Simulation summary

According to r2SCAN meta-GGA, Pt9Ni2Mg [P4/mmm, #123] has a mean Bader basin volume V_Bader of Mg of 4.8 Å^3, a mean Bader basin volume V_Bader of Ni of 9.9 Å^3 and a mean Bader basin volume V_Bader of Pt of 16.7 Å^3.
According to r2SCAN meta-GGA, GdCsO2 [R-3m, #166] has a mean Bader basin volume V_Bader of Cs of 29.2 Å^3, a mean Bader basin volume V_Bader of Gd of 15.3 Å^3 and a mean Bader basin volume V_Bader of O of 16.0 Å^3.
At the r2SCAN meta-GGA level, GaPt9Mn2 [P4/mmm, #123] shows a mean Bader basin volume V_Bader of Mn of 9.6 Å^3, a mean Bader basin volume V_Bader of Pt of 16.7 Å^3 and a mean Bader basin volume V_Bader of Ga of 10.2 Å^3.
According to r2SCAN meta-GGA, Ca8RhAu2 [C2/m] has a mean Bader basin volume V_Bader of Ca of 18.6 Å^3, a mean Bader basin volume V_Bader of Rh of 62.4 Å^3 and a mean Bader basin volume V_Bader of Au of 56.2 Å^3.
According to r2SCAN meta-GGA, InPdLa [Pnma, #62] has a mean Bader basin volume V_Bader of La of 23.2 Å^3, a mean Bader basin volume V_Bader of Pd of 25.3 Å^3 and a mean Bader basin volume V_Bader of In of 23.9 Å^3.
At the r²SCAN+rVV10 level, BaTl2Te2 [R-3m, #166] shows a mean Bader basin volume V_Bader of Tl of 32.0 Å^3, a mean Bader basin volume V_Bader of Ba of 29.5 Å^3 and a mean Bader basin volume V_Bader of Te of 48.7 Å^3.
According to r2SCAN meta-GGA, Nb4VSi3 [I4/mcm] has a mean Bader basin volume V_Bader of Nb of 14.8 Å^3, a mean Bader basin volume V_Bader of V of 11.2 Å^3 and a mean Bader basin volume V_Bader of Si of 17.4 Å^3.
At the r2SCAN meta-GGA level, SnNiMg6 [P4_2cm, #101] shows a mean Bader basin volume V_Bader of Mg of 10.6 Å^3, a mean Bader basin volume V_Bader of Ni of 52.0 Å^3 and a mean Bader basin volume V_Bader of Sn of 51.0 Å^3.